Calculated properties

At the r2SCAN level, an H atom (neighbours In at 1.90 Å (which has 5 O), In at 2.29 Å (5 O), In at 2.33 Å (5 O); nearest O at 2.61 and 2.62 Å) at an O vacancy holding one H (charge +1; as H on metal; the missing O was bonded to 4 In; nearest metals In at 2.2 Å, In at 2.2 Å, In at 2.4 Å, In at 2.6 Å and In at 3.6 Å) in amorphous InGaO_x (In/Ga = 2/1) (remark: such values missed their lab check, which had only other elements; a learned potential made the glass) shows a quadrupole coupling C_Q of ²H of 0.031 MHz and a field-gradient asymmetry η of 0.61.
At the PBEsol level, Al substituting for Si at the coincidence interface of tetragonal WSi2(110) with Ta-terminated WC-type TaN(0001) (one solute atom per 0.71 nm², matched at 4:9 surface cells, rotated by 0.2°, TaN strained by 3.1% and 2.3%) (remark: the same calculation in r2SCAN missed its lab check; an idealized interface, with no sites tried inside the TaN; the conductor would break within itself first) shows a Rice-Wang change in the work of separation per solute atom (negative if embrittling) (solute on the WSi2 fracture surface) of 0.04 eV.
According to r2SCAN+rVV10//rev-vdW-DF2, the reaction Ir(EtCp)(cod)* + O* → Ir(cyclo[C(CHCH3)CHCHCHCH])(cod)* + OH* on Ir(211) precovered with 7.7 O per nm² (1.82 nm² cell, cod: 1,5-cyclooctadiene) (remark: the same calculation in rev-vdW-DF2 missed its lab check on clean surfaces' barriers) has an activation barrier from the separately adsorbed reactants of 0.87 eV.
At the DD-PBE0 on HSE06 geometries level, the Cu–Mg complex (Cu_Zn–Mg_Zn) in ZnO (charge +1, spin 1, about C1 symmetry, nucleus: Mg with 4 O at 1.95 to 1.97 Å, part of the defect, 3.29 Å from the atom with the most spin) shows a quadrupole coupling eQVzz/h of ²⁵Mg of 2.91 MHz and a net spin on the atom (in its Voronoi cell) of -0.001 electrons.
At the r2SCAN+rVV10 level, the ligand transfer F* + HCOOH → HCOO* + HF, which hands HCOO to a top Sc atom (originally bonded to 5 F) on ScF3(100) at its fivefold site (simulation cell with a 1.62 nm² cross-section parallel to the surface) (remark: the product has a lower form) shows a zero-point correction to the reaction energy (from the separated reactants to the separated products) of -0.05 eV.
At the dielectric-dependent r2SCAN hybrid on r2SCAN geometries level, Zn substituting for Ga at the Ga core of a 30° Shockley partial in cubic GaSb [F-43m, cubic] (Burgers vector 1/6⟨112⟩, line along ⟨110⟩, glide plane (111), core structure: glide set, with its core atoms paired along the line, one defect per 17.3 Å of line) (remark: the same calculation in r2SCAN missed its lab check in Si; only the best place tried, as it's hardly bound or is repelled; includes the potential of a charged line, which depends on the cell; an electronic state is unsure) shows a binding energy to the dislocation (positive if they attract, charge -1) of 0.00 eV.
At the r2SCAN+rVV10 level, the etch step *HfBr + HBr(g) → *HfBr-Br + H (on 1 O) (HBr splitting its H-Br bond; once the site has reacted with 1 HBr) on clean amorphous HfO2 surface (simulation cell with a 1.19 nm² cross-section parallel to the surface) (remark: one patch of a glass that a learned potential made; the product is barely a minimum) shows a zero-point correction to the reaction energy (from the separated reactants to the product) of 0.09 eV.
According to r2SCAN, interstitial H in amorphous In-Hf-Zn-O with an In:Hf:Zn atomic ratio of 3:1:2 (total charge -1, r(H–Zn) = 1.66 Å, r(H–In) = 2.03 and 2.04 Å, r_min(H···O) = 2.38 Å) (remark: a learned potential made the glass; this method's wavenumbers just missed their lab check) has a highest harmonic wavenumber of H of 1428 cm-1 and a Bader charge of H of -0.44 e.
At the PBEsol level, GaN (wurtzite), Zn content 16.7% and Sn content 16.7% of cation sites (σ = 0, Ga32Zn8Sn8N48 SQS (one configuration), lowest path found for P reversal of 48 f.u., no constraint on the path) (remark: not checked against measurements) shows a switching barrier of 93.8 meV per formula unit.
At the HSE06 level, missing oxygen atom in amorphous In-Ga-Zn oxide with In, Ga and Zn in the atomic ratio 3:2:1 (mean over 3 sites with 1 In + 2 Ga + 1 Zn around the O site, Fermi level at the conduction band minimum, against ½O2) (remark: a learned potential made the glass; not checked against measurements) shows a formation energy (charge +2) of 3.04 eV.
According to ωB97X-D3(BJ), the gas-phase abstraction Ni(EtCp)2 + CH3 → Ni(cyclo[C(CH2CH2)CHCHCHCH])(EtCp) + CH4 has a Hirshfeld charge on the Ni in the first product of 0.19 e, a C-H distance (new bond in the second product) of 1.10 Å, a C-H Mayer bond order (new bond in the second product) of 1.00 and a Hirshfeld charge on the C in the second product of -0.17 e.
At the r2SCAN+rVV10 with HSE06 band edges level, a P interstitial defect (P_i) in triclinic ordered GeSe0.75S0.25 [P-1, triclinic] (ordered phase of the alloy, optimal growth conditions for incorporation, P chemical potential -0.09 eV relative to its elemental reference) (remark: a lower state may be missing; not checked against measurements) shows a formation energy with Fermi level at valence band top (charge +3) of 1.39 eV, a formation energy with Fermi level at valence band top (charge +2) of 1.46 eV, a formation energy with Fermi level at valence band top (charge +1) of 1.64 eV, a formation energy with Fermi level at valence band top (charge 0) of 1.79 eV, a formation energy with Fermi level at valence band top (charge -1) of 1.83 eV and a formation energy with Fermi level at valence band top (charge -3) of 5.60 eV.
At the HSE06 on r2SCAN+rVV10 geometries level, a PtSSe (S-Pt-Se from the bottom) on GaS bilayer in AbbA CaB stacking (stacking order: bottom → top, anions: uppercase, in-plane lattices: strained to match) (remark: not checked against measurements) shows a computed band gap of 1.84 eV.
At the r2SCAN level, the As–S complex (As_Si–S_C) in 4H-SiC (ground-state configuration in each charge state) (remark: the pair may not be bound; not checked against measurements) shows a lowest principal value of the elastic dipole (positive if it expands the crystal) (charge +2, Fermi level at the valence band top) of 15.2 eV, a middle principal value of the elastic dipole (positive if it expands the crystal) (charge +2, Fermi level at the valence band top) of 21.6 eV and a highest principal value of the elastic dipole (positive if it expands the crystal) (charge +2, Fermi level at the valence band top) of 21.6 eV.
According to HSE06, Ca on Ga's site next to Si on Ga's site in wurtzite GaN [P63mc] (in its lowest form at each charge) (remark: not checked against measurements) has a lowest principal value of the elastic dipole (positive if it expands the crystal) (charge +1, Fermi level at the valence band top) of 2.5 eV, a middle principal value of the elastic dipole (positive if it expands the crystal) (charge +1, Fermi level at the valence band top) of 7.5 eV and a highest principal value of the elastic dipole (positive if it expands the crystal) (charge +1, Fermi level at the valence band top) of 11.8 eV.
At the RPBE on rescaled r2SCAN geometries level, the Al-W pair (Al on Cu's site and W on Cu's site) in Cu [Fm-3m] (108-site supercell) (remark: the same calculation in r2SCAN missed its lab check on indium's pairs in Cu and Ag; may not be converged with the k-mesh) shows a binding energy (of the most stable configuration found, positive if they attract) of 0.098 eV.
According to r2SCAN+rVV10, the band of the O-H stretch of hydrogen-bonded OH bonded to two Al (the higher in wavenumber of 2 such; one mode per cell) at the reacting site before the step O-H* + HfCl4 → O-HfCl3* + HCl on Al2O3 (amorphous, surface OH: 7.2 nm⁻²) (cell covering 1.1 square nanometres) (remark: such values missed their lab check in r2SCAN+rVV10; one small patch, and a learned potential made the glass; other bonds also changed, which the equation doesn't show; rough for a hydrogen-bonded group) has an anharmonic wavenumber (Morse estimate) of 3361 cm-1.
At the HSE06 level, a Mn interstitial defect (Mn_i) in GaAs (minimum-energy geometry along the jump path) (remark: a rival form or path lies close; the same calculation in r2SCAN missed its lab check) shows a relaxation volume (charge +1, Fermi level at the valence band top) of 17.3 Å³ and a relaxation volume (charge +1, Fermi level at the conduction band bottom) of 36.1 Å³.
At the r2SCAN+rVV10 level, a short-circuited VN(111)/Ga0.67Sc0.33N(0001)/VN(111) capacitor with a wurtzite film and N-terminated electrodes (8 cation layers, ordered alloy whose minority cations form zigzag chains, rocksalt VN pseudomorphic to the film, single ferroelectric domain, abrupt junctions) (remark: not checked against measurements; an electrode reconstructed) shows an out-of-plane zero-field polarization of the structure in the film's middle (counted from the layered hexagonal structure) of 112.5 μC/cm², an electric displacement field in the film's middle of 111.4 μC/cm² and an out-of-plane strain in the film's middle (relative to the bulk at the same in-plane lattice) of -0.1 %.
According to r2SCAN+rVV10 with PBEsol's Born charges and ε∞, a perovskite cell of 8 SrZrO3 units with 1 of its zirconium atoms replaced by germanium (T = 0 K, single domain, constant-strain conditions, stress-free P-1 geometry, pseudo-cubic c ≥ b ≥ a) (remark: not checked against measurements) has a permittivity between fields of ±1 MV/cm (along a) of 38.0, a polarization induced by 1 MV/cm (along a) of 3.27 μC/cm² and an energy density stored at 1 MV/cm (along a) of 1.64 J/cm³.
According to ωB97M-V//ωB97X-D3(BJ), the gas-phase abstraction Cu(dmap)2 + CH3 → Cu(CH3N(CH3)CH2C(CH3)O)(dmap) + CH4 (dmap: 1-dimethylamino-2-propoxide) (remark: this method missed its lab check on transition metals' reaction enthalpies) has a reaction enthalpy at 298 K of -168.1 kJ/mol, a Gibbs energy of reaction at 100 °C and 1 bar of -170.8 kJ/mol, a Gibbs energy of reaction at 200 °C and 1 bar of -170.9 kJ/mol, a Gibbs energy of reaction at 300 °C and 1 bar of -170.9 kJ/mol and a Gibbs energy of reaction at 400 °C and 1 bar of -170.7 kJ/mol.
At the optB88-vdW on rev-vdW-DF2 geometries level, an ordered monolayer of the amine C12H27N (R-NH2 → RNH2*, R = dodecyl) on adsorbate-free Au(111) surface (remark: not checked against measurements; without the herringbone reconstruction; a small difference, which magnifies errors; at one density or more, not every molecule is bonded to the surface) shows a reaction energy per added molecule (on going from 4.58 to 5.49 per nm², negative if favourable) of -2.8 eV.
According to HSE06-D3(BJ)//r2SCAN+rVV10, the ligand transfer F* + Si(CH3)4 → CH3* + SiF(CH3)3, which hands CH3 to a top Sn atom (originally bonded to 5 O and 1 F) on fluorinated rutile SnO2(110), with 9.3 F per nm² (1.29 nm² cell) (remark: r2SCAN+rVV10 missed its lab check on barriers; a higher saddle may lie on the way; a lower path may exist; sensitive to the slab's thickness; the product has a lower form) has an overall barrier (largest rise from any state to a later one, desorption included) of 1.49 eV.
At the r2SCAN on r2SCAN+rVV10 geometries level, a Ga atom (in Cl2Ga; bonded to 2 Cl, and to Co and Si of the surface) of reacted GaCl3 (split into Cl2Ga (on Co and Si) and Cl (on Co and Si)) on clean Si-Co-Si trilayer-terminated CoSi2(111) (adsorbed at an areal density of 0.91/nm²) (remark: other products may be lower) shows a Bader charge of Ga (ground state) of 0.92 e, a Bader charge of Ga (with the core hole, counting its charge) of 0.86 e and an adsorbate's gain of Bader electrons with the core hole (which overstates the charge transfer) of 0.99.